DFT results

formula, symmetry, experimental value, method, result
PbO2, I41/amd, "PbO2 (tetragonal, P42/mnm): formation enthalpy -277 kJ/mol", r2SCAN, formation energy per atom -0.9 eV atom⁻¹
Ga4In4P5As3, Pmm2, -, GAM, calculated energy gap 0.5 eV